First-principles data

* In₂NAs (P3m1), (112̄0) face, 7.7 Å film: PBE+D3 IP 4.90 eV
* zincblende BP (F4̄3m), (110) face, 11.2 Å film: DFT (PBEsol) IP 5.53 eV
* Bi₂SSeTe (R3m), 2D slab, 1 layer: PBE+D3(BJ) (remark: doubtful) IP 5.89 eV
* In4Se3S (C2/m), sheet, 2 layers: PBE+D3(BJ) IP 5.72 eV
* alpha-Al₂O₃ (R3̄c), (101̄1) face, 4.0 Å film: r2SCAN+D3(BJ) IP 7.31 eV
* CdHgTe2 (P3m1), (11-20) surface, 4.6 Å film: LAK IP 5.48 eV
* BN (P6̄m2), 2D slab, 1 layer: hybrid DFT (HSE06) IP 6.61 eV
* PbBr₂ (P6₃mc), 2D slab, 2 layers: r2SCAN+rVV10 IP 7.19 eV
* Ga₃PAs₂ (Imm2), (010) face, 5.9 Å film: SCAN IP 5.42 eV
* FeAsS (P2₁/c), (010) face, 11.2 Å film: DFT (PBEsol) (remark: doubtful) IP 4.85 eV
* ordered Ga₀.₆Al₀.₄Sb (R3m), (112̄0) face, 4.4 Å film: DFT (PBE) IP 4.94 eV
* CdSiBi₂ (I4̄2d), (110) face, 4.6 Å film: DFT (r2SCAN) IP 4.74 eV
* cinnabar CdTe, (101̄0) face, 5.2 Å film: PBE+D3(BJ) IP 5.33 eV; vs expt.: CdTe (F-43m): ionisation energy 5.8 eV
* KLaTi₂O₆ (I4̄2m), (100) face, 8.2 Å film: r2SCAN+rVV10 IP 6.44 eV
* rocksalt MgS, (001) face, 7.8 Å film: PW91 IP 5.63 eV
* InS (P6₃/mmc), 2D slab, 4 layers: r2SCAN+D4 IP 6.16 eV